DFT results

DD-PBE0 on HSE06 geometries run on monoclinic zirconium(IV) oxide in P2₁/c, Sr_Zr-Ta_Zr pair, charge -2, spin 1/2, about C1 symmetry, nucleus: O with 1 Zr at 1.99 Å, 1 Ta at 2.00 Å and 1 Sr at 2.44 Å, 2.0 Å from the atom with the most spin (remark: the sign means little, as η is near 1) finished: e²qQ/h for ¹⁷O = -1.83 MHz
r2SCAN on HSE06 geometries run on α-aluminum(III) oxide, La_Al-Oᵢ pair, charge +2, spin 1, about C1 symmetry, nucleus: O with 1 O at 1.32 Å, 1 Al at 1.79 Å and 1 La at 2.52 Å, part of the defect, 3.96 Å from the atom with the most spin finished: e²qQ/h for ¹⁷O = 13.9 MHz, Voronoi spin population of the atom = 0.454 electrons
r2SCAN on HSE06 geometries run on monoclinic hafnium(IV) oxide in P2₁/c, Sc_Hf-Sn_Hf pair, charge 0, spin 1/2, about C1 symmetry, nucleus: O with 2 Hf at 2.14 to 2.23 Å and 1 Sc at 2.19 Å, with the most spin finished: e²qQ/h for ¹⁷O = -11.7 MHz, Voronoi spin population of the atom = 0.685 electrons
r2SCAN on HSE06 geometries run on α-quartz silicon(IV) oxide in P3₂21, Hf_Si-Naᵢ pair, charge 0, spin 1/2, about C1 symmetry, nucleus: O with 2 Si at 1.62 to 1.63 Å, 3.39 Å from the atom with the most spin (remark: this charge is never the stable one) finished: e²qQ/h for ¹⁷O = -5.26 MHz, Voronoi spin population of the atom = 0.029 electrons
DD-PBE0 on HSE06 geometries run on HfSiO4 in I41/amd, Ti on Hf's site next to interstitial H, charge 0, spin 1/2, about C1 symmetry, nucleus: O with 1 Si at 1.62 Å, 1 Ti at 2.14 Å and 1 Hf at 2.23 Å, 2.14 Å from the atom with the most spin (remark: the sign means little, as η is near 1) finished: e²qQ/h for ¹⁷O = 2.86 MHz
r2SCAN on HSE06 geometries run on beta-gallium sesquioxide, Hf_Ga-Va_Ga pair, charge -1, spin 1/2, on the Ga site with 4 O at a mean 1.84 Å and the Ga site with 4 O at a mean 1.84 Å, about Cs symmetry, nucleus: O with 2 Ga at 1.98 to 1.99 Å, with the most spin (remark: this charge is never the stable one) finished: e²qQ/h for ¹⁷O = -14.0 MHz, Voronoi spin population of the atom = 0.896 electrons
r2SCAN on HSE06 geometries run on magnesium monoxide (MgO) in Fm3̄m, Li_Mg-Li_Mg pair, charge -1, spin 1/2, about C2v symmetry, nucleus: O with 4 Mg at 2.09 to 2.13 Å and 2 Li at 2.33 to 2.34 Å, with the most spin (remark: HSE06, which gave the structure, may spread the hole too far) finished: e²qQ/h for ¹⁷O = -10.4 MHz, Voronoi spin population of the atom = 0.542 electrons